formula; space group; system; method; remark; smallest-magnitude principal component of the indium-115 hyperfine interaction [MHz]; indium-115 hyperfine tensor eigenvalue with the second-largest absolute value [MHz]; ¹¹⁵In HFC tensor principal value of greatest magnitude [MHz]
bixbyite indium oxide; Ia-3; pair made of Hf replacing In and a vacant In site, charge -1, spin 1/2, on the In site with 6 O at a mean 2.18 Å and the In site with 6 O at a mean 2.19 Å, about C1 symmetry, nucleus: In with 6 O at 2.06 to 2.30 Å, 2.3 Å from the atom with the most spin; HSE06; "this charge is never the stable one; the isotropic part lacks core polarization"; -138; -140; -145
zincblende indium phosphide; F-43m; pair made of Mg replacing In and antisite P on the In sublattice, charge 0, spin 1/2, about C1 symmetry, nucleus: In with 4 P at 2.54 to 2.61 Å, 6.46 Å from the atom with the most spin; HSE06; the isotropic part lacks core polarization; 127; 130; 149